Crystal	Case	Functional	Remark	⁷¹Ga quadrupole coupling constant (C_Q) [MHz]	Asymmetry parameter η of the electric field gradient tensor
low-density amorphous structure of InGaZnO₄ at 4.75 grams per cubic centimetre	Ga atom (bonded to 4 O; 3.97 Å from the defect) at an O vacancy holding two H (charge 0; as two H on metals; the missing O was bonded to 2 In and 1 Ga; nearest metals Ga at 1.7 Å, In at 2.0 Å, In at 2.4 Å, Ga at 3.3 Å and Zn at 3.8 Å)	r2SCAN	such values missed their lab check; a learned potential made the glass	18.3	0.88